Computed values

Q: What does r²SCAN give for recoil-free γ-ray resonance absorption by iridium-193 in CaIrZnIn (C2/m)?
A: The Ir quadrupole splitting is -0.84 mm/s, the principal EFG component Vzz at the Ir site is -5.36 ×10²¹ V/m² and the (Vxx − Vyy)/Vzz at the Ir site is 0.36.

Q: What does r²SCAN give for recoil-free γ-ray resonance absorption by gold-197 in Mn4Pd3Au8 (P4/mmm)?
A: The Au quadrupole splitting is 1.26 mm/s, the principal EFG component Vzz at the Au site is 11.9 ×10²¹ V/m² and the (Vxx − Vyy)/Vzz at the Au site is 0.11.

Task: estimate the r²SCAN result for the 193Ir Mössbauer spectrum of Sc2IrPd3Sn4 (P-4m2).
Answer: Ir quadrupole splitting -1.92 mm/s, principal EFG component Vzz at the Ir site -12.4 ×10²¹ V/m² and (Vxx − Vyy)/Vzz at the Ir site 0.00

Task: estimate the r²SCAN result for recoil-free γ-ray resonance absorption by iridium-193 in FeIrAs4 (P2/m).
Answer: Ir quadrupole splitting 5.28 mm/s, principal EFG component Vzz at the Ir site 32.4 ×10²¹ V/m² and (Vxx − Vyy)/Vzz at the Ir site 0.58

Task: estimate the r2SCAN+rVV10 result for recoil-free γ-ray resonance absorption by gold-197 in C11H5AuCl2F5N (P-1).
Answer: Au quadrupole splitting -2.15 mm/s, principal EFG component Vzz at the Au site -18.1 ×10²¹ V/m² and (Vxx − Vyy)/Vzz at the Au site 0.88

Task: estimate the r²SCAN result for recoil-free γ-ray resonance absorption by gold-197 in Ag3Au2Ga3 (Cmcm).
Answer: Au quadrupole splitting 1.23 mm/s, principal EFG component Vzz at the Au site 10.5 ×10²¹ V/m² and (Vxx − Vyy)/Vzz at the Au site 0.82

Q: What does r²SCAN give for the 197Au Mössbauer spectrum of AgAuZn (P63/mmc)?
A: The Au quadrupole splitting is 0.95 mm/s, the principal EFG component Vzz at the Au site is 8.95 ×10²¹ V/m² and the (Vxx − Vyy)/Vzz at the Au site is 0.00.

Task: estimate the r²SCAN result for the 193Ir Mössbauer spectrum of ScIr4ZnGa2 (P4/mmm).
Answer: Ir quadrupole splitting -0.52 mm/s, principal EFG component Vzz at the Ir site -3.33 ×10²¹ V/m² and (Vxx − Vyy)/Vzz at the Ir site 0.24

Task: estimate the r²SCAN result for recoil-free γ-ray resonance absorption by iridium-193 in PaIrPd2 (P4/mmm).
Answer: Ir quadrupole splitting -3.25 mm/s, principal EFG component Vzz at the Ir site -21.1 ×10²¹ V/m² and (Vxx − Vyy)/Vzz at the Ir site 0.00

Q: What does r²SCAN give for recoil-free γ-ray resonance absorption by iridium-193 in Ti3CrIr2 (Cmmm)?
A: The Ir quadrupole splitting is 2.19 mm/s, the principal EFG component Vzz at the Ir site is 14.2 ×10²¹ V/m² and the (Vxx − Vyy)/Vzz at the Ir site is 0.08.

Q: What does r²SCAN give for recoil-free γ-ray resonance absorption by iridium-193 in ZrIrZn11 (C2/m)?
A: The Ir quadrupole splitting is 0.69 mm/s, the principal EFG component Vzz at the Ir site is 3.90 ×10²¹ V/m² and the (Vxx − Vyy)/Vzz at the Ir site is 1.

Task: estimate the r²SCAN result for the 193Ir Mössbauer spectrum of La4MgIr (F-43m).
Answer: Ir quadrupole splitting 4.31 mm/s, principal EFG component Vzz at the Ir site 27.9 ×10²¹ V/m² and (Vxx − Vyy)/Vzz at the Ir site 0.00

Q: What does r²SCAN give for the 193Ir Mössbauer spectrum of Zr2IrZn6 (P-3m1)?
A: The Ir quadrupole splitting is 0.51 mm/s, the principal EFG component Vzz at the Ir site is 3.31 ×10²¹ V/m² and the (Vxx − Vyy)/Vzz at the Ir site is 0.00.

Q: What does r²SCAN give for recoil-free γ-ray resonance absorption by iridium-193 in BaSr2LaIr (P4/mmm)?
A: The Ir quadrupole splitting is 3.54 mm/s, the principal EFG component Vzz at the Ir site is 22.9 ×10²¹ V/m² and the (Vxx − Vyy)/Vzz at the Ir site is 0.00.

Task: estimate the r²SCAN result for recoil-free γ-ray resonance absorption by iridium-193 in La3Mg3IrPd2 (P-62m).
Answer: Ir quadrupole splitting 0.57 mm/s, principal EFG component Vzz at the Ir site 3.69 ×10²¹ V/m² and (Vxx − Vyy)/Vzz at the Ir site 0.00

Task: estimate the r²SCAN result for recoil-free γ-ray resonance absorption by gold-197 in Ba3Au2Zn (P4/mmm).
Answer: Au quadrupole splitting -0.43 mm/s, principal EFG component Vzz at the Au site -4.05 ×10²¹ V/m² and (Vxx − Vyy)/Vzz at the Au site 0.00

Q: What does r²SCAN give for recoil-free γ-ray resonance absorption by iridium-193 in RuIr2Te6 (C2/m)?
A: The Ir quadrupole splitting is 1.85 mm/s, the principal EFG component Vzz at the Ir site is 11.2 ×10²¹ V/m² and the (Vxx − Vyy)/Vzz at the Ir site is 0.67.

Task: estimate the r²SCAN result for recoil-free γ-ray resonance absorption by gold-197 in MgCu2Au2 (C2/m).
Answer: Au quadrupole splitting -0.82 mm/s, principal EFG component Vzz at the Au site -7.47 ×10²¹ V/m² and (Vxx − Vyy)/Vzz at the Au site 0.47

Task: estimate the r²SCAN result for the 197Au Mössbauer spectrum of Ba6RhAu2 (Pnnm).
Answer: Au quadrupole splitting 0.58 mm/s, principal EFG component Vzz at the Au site 5.49 ×10²¹ V/m² and (Vxx − Vyy)/Vzz at the Au site 0.02

Q: What does r²SCAN give for the 193Ir Mössbauer spectrum of IrAuZn2 (P4/mmm)?
A: The Ir quadrupole splitting is 1.33 mm/s, the principal EFG component Vzz at the Ir site is 8.59 ×10²¹ V/m² and the (Vxx − Vyy)/Vzz at the Ir site is 0.00.

Task: estimate the r2SCAN+rVV10 result for the 197Au Mössbauer spectrum of RbCdAuSe2 (Cmme).
Answer: Au quadrupole splitting -5.21 mm/s, principal EFG component Vzz at the Au site -47.6 ×10²¹ V/m² and (Vxx − Vyy)/Vzz at the Au site 0.45

Task: estimate the r²SCAN result for recoil-free γ-ray resonance absorption by iridium-193 in SrIrSn2Ge (I4mm).
Answer: Ir quadrupole splitting -0.31 mm/s, principal EFG component Vzz at the Ir site -2.03 ×10²¹ V/m² and (Vxx − Vyy)/Vzz at the Ir site 0.00

Task: estimate the r²SCAN result for recoil-free γ-ray resonance absorption by gold-197 in V4AuC2As (P-6m2).
Answer: Au quadrupole splitting -2.26 mm/s, principal EFG component Vzz at the Au site -21.3 ×10²¹ V/m² and (Vxx − Vyy)/Vzz at the Au site 0.00

Task: estimate the r2SCAN+rVV10 result for recoil-free γ-ray resonance absorption by iridium-193 in TlIrBr6 (C2/m).
Answer: Ir quadrupole splitting 2.12 mm/s, principal EFG component Vzz at the Ir site 13.5 ×10²¹ V/m² and (Vxx − Vyy)/Vzz at the Ir site 0.29

Task: estimate the r2SCAN+rVV10 result for recoil-free γ-ray resonance absorption by gold-197 in C14H16AuS6 (P-1).
Answer: Au quadrupole splitting 1.61 mm/s, principal EFG component Vzz at the Au site 14.0 ×10²¹ V/m² and (Vxx − Vyy)/Vzz at the Au site 0.74

Task: estimate the r²SCAN result for recoil-free γ-ray resonance absorption by gold-197 in lithium tetrafluoroaurate (LiAuF4) (C2/c).
Answer: Au quadrupole splitting -2.39 mm/s, principal EFG component Vzz at the Au site -22.3 ×10²¹ V/m² and (Vxx − Vyy)/Vzz at the Au site 0.22

Q: What does r²SCAN give for recoil-free γ-ray resonance absorption by gold-197 in NiAu (P4/nmm)?
A: The Au quadrupole splitting is 0.25 mm/s, the principal EFG component Vzz at the Au site is 2.33 ×10²¹ V/m² and the (Vxx − Vyy)/Vzz at the Au site is 0.00.

Task: estimate the r²SCAN result for recoil-free γ-ray resonance absorption by gold-197 in AuInS (P21/c).
Answer: Au quadrupole splitting 3.79 mm/s, principal EFG component Vzz at the Au site 35.0 ×10²¹ V/m² and (Vxx − Vyy)/Vzz at the Au site 0.37

Task: estimate the r²SCAN result for the 193Ir Mössbauer spectrum of Sm3Ir (Pnma).
Answer: Ir quadrupole splitting 3.47 mm/s, principal EFG component Vzz at the Ir site 21.1 ×10²¹ V/m² and (Vxx − Vyy)/Vzz at the Ir site 0.64

Q: What does r²SCAN give for recoil-free γ-ray resonance absorption by iridium-193 in SrCa2Ir (Pnma)?
A: The Ir quadrupole splitting is 1.47 mm/s, the principal EFG component Vzz at the Ir site is 9.50 ×10²¹ V/m² and the (Vxx − Vyy)/Vzz at the Ir site is 0.08.

Q: What does r²SCAN give for recoil-free γ-ray resonance absorption by gold-197 in AuTi3N2 (P63/mmc)?
A: The Au quadrupole splitting is -3.51 mm/s, the principal EFG component Vzz at the Au site is -33.1 ×10²¹ V/m² and the (Vxx − Vyy)/Vzz at the Au site is 0.00.

Q: What does r²SCAN give for recoil-free γ-ray resonance absorption by iridium-193 in CaRhIrP2 (C2/m)?
A: The Ir quadrupole splitting is 1.41 mm/s, the principal EFG component Vzz at the Ir site is 8.24 ×10²¹ V/m² and the (Vxx − Vyy)/Vzz at the Ir site is 0.84.